Zr4C2TeSe [P-6m2], (11-20) facet, 5.2 Å thin film
functional: HSEsol
remark: doubtful: it includes the strain energy of another functional's geometry
surface energy: 2.1 J/m²

CrZn4 [I4/m], (110) surface, 12.6 Å film
functional: PBEsol
surface energy: 1.1 J/m²

Zr3Ir2RhAl3 [P-62m], (10-10) facet, 12.2 Å thin film
functional: r2SCAN
surface energy: 2.2 J/m²

Ni5Zn2As [I4/mmm], (100) facet, 9.0 Å thin film
functional: PET-OMat-S (machine-learned potential)
surface energy: 1.6 J/m²